| Formula | Symmetry | Case | Method | Remark | Result |
|---|---|---|---|---|---|
| bare Co(0001) | - | surface Co atom (bonded to H and 9 Co, and to Si of the adsorbate; 0.1 Å above the adsorbate-free surface's top heavy atom; one of 3 alike) beside the adsorbed product of the step SiH3* → SiH2* + H* (earlier: SiH4 dissociates at its bond to H), coverage 1.19 per nm² | r2SCAN on r2SCAN+rVV10 geometries | the product may have lower forms | ground-state q_Bader(Co) -0.10 e; Co Bader charge (core-hole state, incl. hole charge) -0.16 e; ground-state spin moment on the cobalt atom 1.48 Bohr magnetons; spin magnetic moment localised on the cobalt site with the core-level vacancy present 0.21 Bohr magnetons |
| bare Mo(110) | - | Co atom (bonded to 5 C, and to Mo of the surface) of intact adsorbed dicobalt hexacarbonyl tert-butylacetylene, coverage 0.65 per nm² | r2SCAN on r2SCAN+rVV10 geometries | partly dissociated, with a bond stretched by over 18% | ground-state q_Bader(Co) 0.44 e; Co Bader charge (core-hole state, incl. hole charge) 0.31 e; extra electrons in the adsorbate's Bader volumes with the core hole relative to the ground state (overestimate of charge transfer) 0.95 |
| interstitial Co in amorphous GeO2 | - | charge 0, mean over cells' lowest sites | r²SCAN | a learned potential made the glass | Q_B(Co) 1.38 e; total magnetic moment 3 Bohr magnetons |
| an extra Co atom in amorphous Sc2O3 | - | charge +2, mean over cells' lowest sites | r²SCAN | a learned potential made the glass | Q_B(Co) 1.25 e; total magnetic moment 3 Bohr magnetons |
| an extra Co atom in amorphous Na2Si2O5 | - | charge 0, mean over cells | r²SCAN | a learned potential made the glass; an electronic state is unsure | Co Bader charge, transition-state configuration of migration 0.28 e; N↑ − N↓ at the saddle point of migration 2 Bohr magnetons; NN distance of Co (migration transition state, TS) 1.89 angstrom; elastic strain energy of the glass network at the migration transition state 2.41 eV |
| trimolybdenum silicide | Pm-3n, no. 223 | vacancy-assisted cobalt migration, on Mo's site, paired with a vacancy of Mo | r²SCAN | - | QTAIM (Bader) net atomic charge of Co at the saddle point -0.38 e; m_Co at the TS 1.16 Bohr magnetons; relaxation volume ΔV_rel at the transition state -7.4 Å³; nearest cobalt-silicon distance at the transition state 2.42 angstrom; nearest cobalt-molybdenum distance at the transition state 2.42 angstrom |
| interstitial Co in amorphous In2O3 | - | charge +3, mean over cells' lowest sites | r²SCAN | a learned potential made the glass | Q_B(Co) 1.44 e; total magnetic moment 2 Bohr magnetons |
| molybdenum disilicide | I4/mmm, no. 139 | cobalt-for-silicon substitution (Co_Si) | r²SCAN | - | net Bader charge of cobalt 0.07 e; atomic magnetic moment of cobalt 1.92 Bohr magnetons; defect relaxation volume 1.1 Å³; nearest Co–Si separation 2.50 angstrom; nearest Co–Mo separation 2.53 angstrom |
| clean CoSi2(111) with the surface stacking sequence Si/Co/Si | - | surface Co atom (bonded to 7 Si, and to Ti of the adsorbate; 0.6 Å below the adsorbate-free surface's top heavy atom) beside reacted TiI4 (split into I3Ti (on Co and Si) and I (on Co and Si)), coverage 0.91 per nm² | r2SCAN on r2SCAN+rVV10 geometries | other products may be lower | ground-state q_Bader(Co) -1.10 e; Co Bader charge (core-hole state, incl. hole charge) -0.79 e |